With r2SCAN, we obtain for CaTiO3 (R-3) a static k value of 18. Experimentally, CaTiO3 (phase not stated) has a static permittivity of 170 (ceramic, at 7 GHz).
Calculations on BaCaNI (Pmm2) with PBEsol yield a distance from N to its farthest first-shell neighbor of 2.537 Å.